Simulation summary

Q: What does r²SCAN give for MgZr3N4 (Pm-3m) (spin-orbit: if heavy)?
A: The 300 K resistivity of 8-nm-wide square nanowires from r2SCAN, corrected for spin-orbit interaction where applicable is 25.7 μΩ cm.

Q: What does r²SCAN give for Ca2ZrN2 (P-3m1) (spin-orbit: if heavy)?
A: The 300 K resistivity of 8-nm-wide square nanowires from r2SCAN, corrected for spin-orbit interaction where applicable is 21.7 μΩ cm.

Q: What does r²SCAN give for MgAg3 (Pmmn) (spin-orbit: if heavy)?
A: The 300 K resistivity of 8-nm-wide square nanowires from r2SCAN, corrected for spin-orbit interaction where applicable is 14.5 μΩ cm.

Q: What does r²SCAN give for Ti5Si3 (I4/mcm) (spin-orbit: if heavy)?
A: The 300 K resistivity of 8-nm-wide square nanowires from r2SCAN, corrected for spin-orbit interaction where applicable is 45.3 μΩ cm.

Task: estimate the r²SCAN result for ScVC2 (Pnma).
Answer: 300 K resistivity of 8-nm-wide square nanowires from r2SCAN, corrected for spin-orbit interaction where applicable 50.4 μΩ cm, Drude momentum relaxation time of electrons at room temperature in r2SCAN, with any spin-orbit coupling correction included 13.3 fs, Ziman resistivity ρe-ph at T = 77 K (r²SCAN plus SOC correction, if any) 1.71 μΩ cm, plasma energy ħω_p calculated with r2SCAN, including any SOC shift 3.06 eV, temperature coefficient of the phonon-limited resistivity at room temperature 0.506 % per K and maximum-to-minimum directional resistivity ratio from r2SCAN with any spin-orbit coupling correction 1.41

Q: What does r²SCAN give for Sr2YN2 (R-3m)?
A: The 300 K resistivity of 8-nm-wide square nanowires from r2SCAN, corrected for spin-orbit interaction where applicable is 26.2 μΩ cm, the Drude momentum relaxation time of electrons at room temperature in r2SCAN, with any spin-orbit coupling correction included is 155.3 fs, the Ziman resistivity ρe-ph at T = 77 K (r²SCAN plus SOC correction, if any) is 0.66 μΩ cm, the plasma energy ħω_p calculated with r2SCAN, including any SOC shift is 2.30 eV, the temperature coefficient of the phonon-limited resistivity at room temperature (r2SCAN, with any spin-orbit correction) is 0.406 % per K and the ρ_max/ρ_min over crystal directions is 131.99.

Task: estimate the r²SCAN result for CoNi2Si6 (P-3m1) (spin-orbit: if heavy).
Answer: 300 K resistivity of 8-nm-wide square nanowires from r2SCAN, corrected for spin-orbit interaction where applicable 28.3 μΩ cm

Q: What does r²SCAN give for Sr6Ca2YO9 (P-3m1)?
A: The 300 K resistivity of 8-nm-wide square nanowires from r2SCAN, corrected for spin-orbit interaction where applicable is 123.0 μΩ cm, the Drude momentum relaxation time of electrons at room temperature in r2SCAN, with any spin-orbit coupling correction included is 9.4 fs, the Ziman resistivity ρe-ph at T = 77 K (r²SCAN plus SOC correction, if any) is 11.51 μΩ cm, the plasma energy ħω_p calculated with r2SCAN, including any SOC shift is 2.01 eV, the temperature coefficient of the phonon-limited resistivity at room temperature is 0.406 % per K and the maximum-to-minimum directional resistivity ratio from r2SCAN with any spin-orbit coupling correction is 10.98.